Relaxed structures from a DFT study of these cases:
- an O vacancy with added H near the interface of SiO2 on the polar faces of 4H-SiC
- an O vacancy near the interface of SiO2 on the polar faces of 4H-SiC

They can include metastable forms and reference structures, such as a clean host or a free molecule. Learned potentials proposed many of the starting structures, and made any amorphous part.

A periodic cell (C91H9O62Si120, charge -1), relaxed in HSE06:
282
Lattice="11.0972 0 0 -0.4268 11.089 0 -0.8096 0.6209 25.9901" pbc="T T T"
C 4.038 4.611 0.515
C 3.15 7.605 0.641
C 4.922 1.613 0.67
C 0.953 5.28 0.742
C 6.138 6.84 0.715
C 8.256 9.012 0.717
C 10.835 0.098 0.784
C 7.95 1.028 0.755
C 1.872 2.363 0.783
C 10 3.033 0.811
C 7.018 3.872 0.795
C 9.171 6.051 0.822
C 0.168 8.272 0.823
C 5.291 9.798 0.801
C 2.303 10.544 0.781
Si 2.736 5.832 1.191
Si 3.614 2.877 1.256
Si 5.718 5.108 1.308
Si 4.861 8.066 1.349
Si 7.02 10.307 1.295
Si 1.444 0.644 1.403
Si 6.584 2.158 1.375
Si 0.593 3.561 1.41
Si 8.724 4.302 1.411
Si 7.838 7.302 1.364
Si 1.881 8.8 1.364
Si 9.966 9.483 1.395
Si 4.021 11.024 1.384
Si 9.619 1.348 1.522
Si -0.24 6.566 1.457
C 2.742 5.826 3.141
C 3.612 2.882 3.179
C 5.717 5.094 3.208
C 7.866 7.301 3.245
C 4.869 8.054 3.23
C 1.897 8.787 3.248
C 7.025 10.296 3.209
C 1.459 0.652 3.278
C 6.586 2.136 3.256
C 0.61 3.592 3.283
C 8.727 4.341 3.28
C -0.23 6.554 3.306
C 9.99 9.505 3.274
C 4.027 11.019 3.258
C 9.594 1.373 3.352
Si 2.333 4.109 3.842
Si 4.441 6.323 3.842
Si 6.163 0.414 3.882
Si 3.178 1.163 3.875
Si 0.203 1.88 3.942
Si 8.29 2.618 3.912
Si 5.301 3.372 3.864
Si 10.436 4.828 3.914
Si 7.428 5.578 3.873
Si 1.489 7.055 3.872
Si 9.573 7.786 3.905
Si 6.585 8.553 3.853
Si 3.6 9.29 3.882
Si 0.611 10.01 3.896
Si 8.718 10.736 3.918
C 2.338 4.111 5.749
C 4.452 6.327 5.743
C 6.59 8.548 5.749
C 6.168 0.406 5.768
C 3.183 1.16 5.77
C 0.199 1.883 5.81
C 8.293 2.62 5.787
C 5.309 3.368 5.759
C 10.438 4.834 5.787
C 7.439 5.581 5.76
C 1.489 7.057 5.764
C 9.581 7.791 5.782
C 3.607 9.289 5.769
C 0.621 10.016 5.783
C 8.721 10.744 5.792
Si 1.483 0.656 6.419
Si 9.578 1.386 6.409
Si 6.583 2.129 6.402
Si 3.609 2.881 6.406
Si 0.634 3.614 6.406
Si 8.724 4.348 6.399
Si 5.729 5.096 6.386
Si 2.762 5.829 6.403
Si -0.222 6.562 6.396
Si 7.866 7.309 6.387
Si 4.884 8.052 6.388
Si 1.908 8.785 6.404
Si 10.009 9.518 6.408
Si 7.012 10.264 6.409
Si 4.036 11.012 6.404
C 1.489 0.662 8.299
C 9.582 1.388 8.275
C 6.582 2.124 8.281
C 3.613 2.878 8.297
C 0.64 3.616 8.278
C 8.732 4.346 8.268
C 5.735 5.098 8.264
C 2.766 5.829 8.292
C -0.216 6.566 8.269
C 7.871 7.315 8.26
C 4.891 8.053 8.275
C 1.914 8.788 8.284
C 10.016 9.525 8.277
C 7.015 10.268 8.289
C 4.038 11.01 8.291
Si 7.876 0.906 8.925
Si 1.91 2.396 8.948
Si 10.032 3.109 8.895
Si 7.009 3.855 8.884
Si 4.044 4.599 8.944
Si 1.059 5.333 8.931
Si 9.162 6.084 8.88
Si 6.168 6.82 8.911
Si 3.194 7.555 8.931
Si 0.203 8.293 8.905
Si 8.303 9.039 8.909
Si 5.311 9.775 8.937
Si 2.34 10.514 8.931
Si -0.654 11.254 8.909
Si 4.879 1.641 8.952
C 7.007 3.845 10.738
C 9.164 6.08 10.738
C 7.882 0.91 10.815
C 1.91 2.411 10.849
C 10.045 3.097 10.76
C 4.06 4.603 10.844
C 1.067 5.331 10.823
C 6.173 6.826 10.794
C 3.202 7.56 10.827
C 0.207 8.293 10.774
C 8.308 9.047 10.784
C 5.314 9.777 10.837
C 2.343 10.52 10.816
C -0.645 11.259 10.78
C 4.872 1.638 10.863
Si 8.734 4.325 11.288
Si 1.483 0.672 11.418
Si 9.607 1.393 11.435
Si 6.594 2.143 11.44
Si 5.795 5.096 11.441
Si -0.231 6.562 11.398
Si 7.89 7.308 11.396
Si 1.905 8.793 11.424
Si 10.028 9.532 11.392
Si 7.029 10.273 11.444
Si 3.609 2.897 11.521
Si 0.602 3.627 11.504
Si 2.776 5.834 11.467
Si 4.91 8.051 11.481
Si 4.035 10.994 11.51
C 8.725 4.248 13.058
C -0.226 6.553 13.245
C 7.903 7.318 13.243
C 10.038 9.53 13.245
C 1.491 0.678 13.27
C 9.619 1.373 13.341
C 6.584 2.134 13.319
C 5.856 5.104 13.314
C 1.898 8.801 13.292
C 7.027 10.283 13.327
C 0.562 3.642 13.447
C 2.801 5.856 13.361
C 4.929 8.053 13.416
C 3.606 2.923 13.479
C 4.037 10.976 13.458
Si 8.321 2.642 13.873
Si 7.731 5.543 13.946
Si 4.569 6.291 13.933
Si 1.44 7.074 13.877
Si 9.614 7.769 13.854
Si 6.685 8.533 13.944
Si 0.623 10.038 13.877
Si 8.759 10.739 13.895
Si 6.195 0.437 13.999
Si 3.168 1.154 13.986
Si 0.218 1.875 13.977
Si 5.389 3.425 13.963
Si 2.252 4.192 14.043
Si 10.197 4.909 13.985
Si 3.565 9.209 14.04
H 8.324 2.626 15.35
C 8.979 5.346 15.281
H 1.277 7.136 15.327
O 9.636 8.07 15.461
O 0.678 10.208 15.521
O 8.736 10.551 15.54
O 6.267 0.602 15.624
O 2.925 1.051 15.616
O 0.38 1.636 15.64
O 5.563 3.629 15.602
O 4.768 6.154 15.57
O 7.032 8.563 15.575
O 1.997 4.485 15.657
O 3.328 8.927 15.655
Si 8.519 9.037 16.106
Si 1.492 0.546 16.211
H 9.102 5.848 16.225
Si 5.183 4.905 16.522
H 10.111 1.669 16.922
Si 2.4 5.122 17.09
O 2.452 6.737 17.114
Si 3.076 8.236 17.109
Si 6.412 0.851 17.221
O 3.87 4.533 17.396
O 5.031 1.571 17.748
O 6.207 5.299 17.701
O 8.752 8.917 17.68
O 9.702 1.425 17.762
O 4.53 8.206 17.799
O 6.086 10.419 17.842
O 1.169 11.481 17.817
O 2.065 9.087 18.047
Si 8.279 1.995 18.246
O 1.498 4.572 18.318
O 8.398 3.631 18.417
O 8.863 6.375 18.596
Si 5.592 9.089 18.618
Si 8.378 7.902 18.876
Si 1.453 10.302 18.917
O 6.777 8.071 19.034
Si 4.555 2.24 19.143
O 2.974 2.556 19.21
Si 8.574 4.952 19.349
Si 5.806 5.082 19.29
O 5.383 3.546 19.528
Si 1.868 3.65 19.606
O 0.054 9.984 19.65
O 8.046 1.344 19.733
H 4.783 6.009 19.765
O 4.881 9.577 19.974
O 0.529 2.9 20.12
O 7.181 5.239 20.133
O 2.494 10.638 20.137
O 9.105 8.43 20.21
O 4.925 1.165 20.282
O 9.731 4.687 20.444
Si 4.039 10.76 20.647
Si 10.063 9.595 20.773
O 2.399 4.574 20.862
Si 8.608 1.064 21.207
Si -0.562 3.491 21.172
O 9.148 10.847 21.239
O 9.521 2.338 21.648
O 1.038 6.636 21.758
Si 1.597 5.16 22.146
O -0.259 8.963 22.055
O 7.318 0.88 22.196
O 4.473 10.664 22.209
O 0.32 4.158 22.387
Si 0.19 7.59 22.752
Si 5.593 11.488 23.055
O 9.969 6.752 23.226
O 2.464 5.374 23.506
O 5.207 1.528 23.853
O 1.151 7.884 24.031
O 8.807 4.444 24.141
O 9.734 2.018 24.335
O 4.143 3.676 24.263
O 5.012 5.989 24.309
O 3.92 8.195 24.292
O 6.66 8.216 24.314
O 6.137 10.611 24.289
O 2.614 1.572 24.398
O 2.345 10.102 24.355
O 8.688 10.364 24.365
O -0.021 11.243 24.361
Si 9.579 5.853 24.5
Si 3.637 5.137 24.609
Si 4.075 2.178 24.775
Si 5.289 7.498 24.839
Si 2.419 8.549 24.78
Si 7.293 9.652 24.851
Si 1.478 11.313 24.931
Si 9.609 11.618 24.911
Si 8.779 3.103 25.078
O -0.111 5.644 25.321
O 7.432 2.121 25.369
O 8.551 6.75 25.381
H 0.981 2.994 25.679
H 6.237 4.477 25.691
H -0.66 8.847 25.719
H 4.455 10.432 25.698

A periodic cell (C91H9O62Si120, charge +2, net moment 1 μB), relaxed in HSE06:
282
Lattice="11.0972 0 0 -0.4268 11.089 0 -0.8096 0.6209 25.9901" pbc="T T T"
C 4.031 4.634 0.519
C 3.159 7.628 0.64
C 4.924 1.634 0.675
C 0.926 5.276 0.722
C 6.16 6.854 0.719
C 8.272 9.033 0.721
C 10.843 0.118 0.785
C 7.951 1.043 0.758
C 1.876 2.385 0.786
C 9.998 3.038 0.807
C 7.015 3.887 0.796
C 9.195 6.031 0.784
C 0.183 8.299 0.823
C 5.298 9.818 0.804
C 2.312 10.569 0.781
Si 2.753 5.874 1.208
Si 3.617 2.898 1.262
Si 5.721 5.129 1.317
Si 7.022 10.331 1.3
Si 1.45 0.665 1.406
Si 6.581 2.172 1.38
Si 0.582 3.557 1.421
Si 8.723 4.291 1.416
Si 7.84 7.354 1.384
Si 4.873 8.092 1.355
Si 1.9 8.836 1.369
Si 9.973 9.516 1.404
Si 4.027 11.048 1.387
Si 9.62 1.357 1.527
Si -0.217 6.633 1.488
C 2.741 5.85 3.148
C 3.615 2.906 3.187
C 5.722 5.115 3.215
C 4.877 8.074 3.236
C 7.033 10.317 3.216
C 1.465 0.677 3.282
C 6.591 2.158 3.263
C 0.611 3.616 3.288
C 8.731 4.363 3.282
C -0.228 6.578 3.313
C 7.88 7.32 3.252
C 1.904 8.812 3.252
C 9.998 9.53 3.282
C 4.034 11.042 3.264
C 9.598 1.396 3.358
Si 2.336 4.128 3.848
Si 4.449 6.346 3.849
Si 6.168 0.439 3.888
Si 3.183 1.186 3.877
Si 0.206 1.9 3.948
Si 8.293 2.638 3.92
Si 5.305 3.392 3.869
Si 10.438 4.845 3.921
Si 7.432 5.596 3.88
Si 1.5 7.086 3.882
Si 9.577 7.821 3.919
Si 6.589 8.58 3.86
Si 3.608 9.316 3.885
Si 0.62 10.038 3.901
Si 8.723 10.762 3.926
C 6.174 0.434 5.778
C 3.188 1.184 5.775
C 0.202 1.908 5.82
C 8.298 2.646 5.8
C 5.314 3.392 5.768
C 2.337 4.134 5.758
C 10.44 4.859 5.797
C 7.445 5.604 5.771
C 4.458 6.348 5.752
C 1.491 7.082 5.772
C 9.587 7.817 5.793
C 6.598 8.571 5.756
C 3.614 9.313 5.772
C 0.627 10.042 5.788
C 8.727 10.772 5.803
Si 1.49 0.681 6.418
Si 9.583 1.415 6.418
Si 6.587 2.156 6.412
Si 3.613 2.903 6.405
Si 0.634 3.636 6.414
Si 8.728 4.371 6.406
Si 5.736 5.115 6.393
Si 2.766 5.851 6.401
Si -0.22 6.586 6.402
Si 7.872 7.332 6.392
Si 4.889 8.077 6.386
Si 1.915 8.812 6.401
Si 10.017 9.548 6.408
Si 7.017 10.291 6.409
Si 4.041 11.038 6.404
C 1.494 0.687 8.304
C 9.586 1.422 8.298
C 6.589 2.156 8.304
C 3.616 2.902 8.301
C 0.635 3.639 8.302
C 8.737 4.372 8.288
C 5.745 5.117 8.285
C 2.769 5.854 8.294
C -0.215 6.591 8.284
C 7.879 7.338 8.275
C 4.894 8.08 8.276
C 1.92 8.814 8.285
C 10.023 9.556 8.28
C 7.019 10.296 8.292
C 4.044 11.036 8.296
Si 7.88 0.93 8.928
Si 1.917 2.417 8.942
Si 10.024 3.143 8.923
Si 7.027 3.882 8.909
Si 4.044 4.62 8.934
Si 1.067 5.358 8.924
Si 9.164 6.101 8.888
Si 6.168 6.849 8.9
Si 3.198 7.581 8.923
Si 0.211 8.324 8.893
Si 8.309 9.072 8.896
Si 5.315 9.802 8.931
Si 2.346 10.54 8.927
Si -0.647 11.283 8.907
Si 4.881 1.666 8.951
C 7.886 0.934 10.825
C 1.92 2.43 10.85
C 10.026 3.142 10.832
C 7.036 3.879 10.801
C 4.054 4.624 10.842
C 1.073 5.356 10.825
C 9.167 6.102 10.775
C 6.172 6.856 10.789
C 3.204 7.585 10.826
C 0.216 8.327 10.768
C 8.316 9.085 10.775
C 5.317 9.804 10.837
C 2.349 10.546 10.818
C -0.638 11.29 10.784
C 4.875 1.665 10.87
Si 7.887 7.361 11.346
Si 1.492 0.692 11.416
Si 9.608 1.402 11.44
Si 6.593 2.155 11.442
Si 8.741 4.381 11.386
Si 5.774 5.127 11.401
Si -0.213 6.606 11.36
Si 1.915 8.823 11.417
Si 10.037 9.563 11.375
Si 7.027 10.299 11.439
Si 3.616 2.919 11.521
Si 0.627 3.641 11.474
Si 2.781 5.864 11.46
Si 4.906 8.083 11.471
Si 4.038 11.016 11.511
C -0.22 6.606 13.219
C 7.913 7.375 13.199
C 10.054 9.552 13.237
C 1.499 0.701 13.27
C 6.573 2.134 13.324
C 8.722 4.247 13.293
C 5.812 5.127 13.285
C 1.903 8.826 13.289
C 7.029 10.3 13.327
C 9.63 1.359 13.353
C 0.601 3.639 13.433
C 2.794 5.879 13.363
C 4.925 8.077 13.409
C 3.617 2.945 13.494
C 4.034 10.992 13.464
Si 10.421 4.942 13.829
Si 7.527 5.684 13.76
Si 9.626 7.836 13.814
Si 8.292 2.515 13.903
Si 4.538 6.335 13.942
Si 1.462 7.118 13.891
Si 6.661 8.574 13.947
Si 0.64 10.065 13.883
Si 8.762 10.721 13.909
Si 6.182 0.432 14.016
Si 3.173 1.168 14.003
Si 0.229 1.865 13.994
Si 5.391 3.429 13.977
Si 2.286 4.214 14.065
Si 3.564 9.231 14.055
C 8.872 5.023 14.825
H 1.252 7.154 15.335
H 8.306 2.502 15.381
O 9.566 7.933 15.434
O 0.675 10.226 15.521
O 8.765 10.478 15.537
O 6.291 0.602 15.628
O 2.923 1.067 15.624
O 0.385 1.653 15.648
O 5.645 3.683 15.59
H 8.668 4.33 15.632
O 4.783 6.17 15.558
O 7.015 8.537 15.563
O 1.947 4.515 15.653
O 3.326 8.92 15.654
Si 8.511 8.972 16.114
Si 1.498 0.555 16.237
Si 5.18 4.927 16.534
H 10.133 1.645 16.969
Si 2.385 5.127 17.103
O 2.456 6.738 17.099
Si 3.08 8.241 17.127
Si 6.416 0.828 17.242
O 3.855 4.507 17.342
O 5.027 1.547 17.735
O 6.2 5.324 17.701
O 8.77 8.866 17.671
O 9.691 1.374 17.78
O 4.537 8.197 17.8
O 6.103 10.391 17.834
O 1.169 11.487 17.83
O 2.062 9.095 18.04
Si 8.279 1.979 18.262
O 8.424 3.629 18.339
O 1.498 4.565 18.326
O 8.873 6.343 18.566
Si 5.603 9.071 18.633
Si 8.391 7.865 18.884
Si 1.453 10.301 18.933
O 6.789 8.047 19.032
Si 4.562 2.224 19.136
O 2.986 2.557 19.197
Si 8.597 4.924 19.329
Si 5.823 5.073 19.302
O 5.399 3.534 19.482
Si 1.88 3.638 19.618
O 0.048 9.984 19.644
O 8.033 1.384 19.758
H 4.8 5.994 19.789
O 4.891 9.569 19.98
O 0.553 2.874 20.134
O 7.209 5.201 20.122
O 2.501 10.63 20.142
O 9.126 8.398 20.207
O 4.937 1.155 20.274
O 9.748 4.643 20.417
Si 4.045 10.754 20.652
Si 10.058 9.588 20.768
O 2.408 4.572 20.865
Si 8.608 1.062 21.224
Si -0.544 3.466 21.177
O 9.12 10.827 21.22
O 9.544 2.317 21.668
O 1.048 6.643 21.755
Si 1.601 5.164 22.142
O -0.254 8.978 22.055
O 7.321 0.884 22.215
O 4.474 10.666 22.215
O 0.319 4.168 22.389
Si 0.208 7.608 22.739
Si 5.59 11.491 23.061
O 9.976 6.766 23.211
O 2.456 5.379 23.515
O 5.208 1.528 23.867
O 1.162 7.898 24.028
O 8.796 4.457 24.144
O 9.737 2.034 24.337
O 4.166 3.696 24.276
O 5.017 6.007 24.316
O 3.94 8.224 24.301
O 6.697 8.21 24.332
O 6.131 10.605 24.296
O 2.611 1.603 24.404
O 2.358 10.125 24.359
O 8.696 10.378 24.37
O -0.014 11.256 24.363
Si 9.576 5.854 24.455
Si 3.641 5.153 24.601
Si 4.08 2.195 24.774
Si 5.303 7.515 24.833
Si 2.431 8.572 24.767
Si 7.302 9.667 24.847
Si 1.486 11.337 24.924
Si 9.617 11.632 24.906
Si 8.771 3.104 25.074
O -0.134 5.731 25.339
O 7.426 2.13 25.374
O 8.586 6.765 25.404
H 0.984 3.016 25.682
H 6.233 4.49 25.692
H -0.649 8.867 25.72
H 4.463 10.453 25.702
